Q: What does DFT (r2SCAN) give for Ce substituting for Sr in tetragonal SrTiO3 (space group I4/mcm) (1 in 8)?
A: The substitution energy is -0.78 eV.

Q: What does DFT (r2SCAN) give for a sulfur atom occupying an iodine lattice site (6-fold site) in BrCs$_{2}$I$_{3}$Sn (space group Immm) (substituted fraction x = 1/15)?
A: The calculated widest gap near the Fermi level is 0.996 eV and the calculated gap between filled and empty levels is 0.000 eV.

Q: What does DFT (r2SCAN) give for a neutral indium vacancy (site 1 of 2) in AlInN$_{2}$ (space group Pmn2$_{1}$) (supercell size: 32 atoms, reference: pure elements)?
A: The formation energy is 5.89 eV.

Task: estimate the r2SCAN+SOC result for a gold atom occupying a platinum lattice site (site 2 of 3) in Ga$_{3}$NiPt$_{4}$Y$_{2}$ (space group C222) (substituted fraction x = 1/12).
Answer: density of states within about 0.4 eV of the Fermi level 0.527 states/eV per atom

Task: estimate the HISS result for the (110) surface of ZnAl3 (space group P4/mmm) (8.0 Å film).
Answer: calculated band gap 0.00 eV

Q: What does DFT (r2SCAN) give for a gallium atom occupying a magnesium lattice site in Ag$_{4}$Al$_{3}$Ca$_{2}$Mg (space group P$\bar{4}$m2) (substituted fraction x = 1/4) (remark: doubtful)?
A: The substitution energy is -0.03 eV.

Task: estimate the r2SCAN+SOC result for a (11$\bar{2}$0)-oriented CHfTeZr surface (space group P$\bar{3}$m1) (8.7 Å thick).
Answer: work function 3.98 eV

Q: What does DFT (r2SCAN) give for a (110)-oriented MgO$_{3}$V surface (space group Cmcm) (4.7 Å thick)?
A: The net magnetic moment is 0.20 μB per atom.

Q: What does DFT (PBEsol) give for Br$_{6}$CaCsSb (space group P312)?
A: The lowest optical phonon at the zone centre (negative if imaginary) is 19.35 cm⁻¹.

Task: estimate the PET-OMat-S (machine-learned potential) result for a cobalt atom occupying a nickel lattice site in NiY$_{2}$Zn (space group Fm$\bar{3}$m) (substituted fraction x = 1/8).
Answer: substitution energy 0.44 eV

Q: What does hybrid DFT (HSE06) give for Al$_{2}$Bi$_{3}$Cd$_{3}$GaTe$_{3}$ (space group Cm)?
A: The volume is 33.6 Å³ per atom.

Q: What does HSE06@PBE give for a (010)-oriented Al$_{2}$AsGaP$_{2}$ surface (space group Imm2) (5.9 Å thick)?
A: The calculated band gap is 1.08 eV.

Q: What does DFT (r2SCAN) give for a (001)-oriented aluminium niobate surface (space group P2/c) (7.3 Å thick)?
A: The electron affinity is 3.80 eV.

Task: estimate the r2SCAN+SOC result for a neutral tin vacancy in AlSc$_{6}$Sn (space group P4/mmm) (supercell size: 32 atoms, reference: pure elements) (remark: doubtful: it includes the strain energy of another functional's geometry).
Answer: formation energy 4.24 eV

Task: estimate the DFT (r2SCAN) result for Ba$_{4}$Ge$_{7}$Si (space group R3).
Answer: hole mass (harmonic mean over directions) 0.212 m_e and energy of mixing from BaSi2 and BaGe2 in the P4332 structure 1.319 meV/atom

Task: estimate the DFT (r2SCAN) result for neutral antisite germanium on the ruthenium sublattice in Ge$_{2}$Ru$_{2}$Yb (space group I4/mmm) (cell size N$_{atoms}$ = 25).
Answer: mean outward shift of the defect site's first shell of neighbours 0.200 Å and largest shift of a host atom 0.204 Å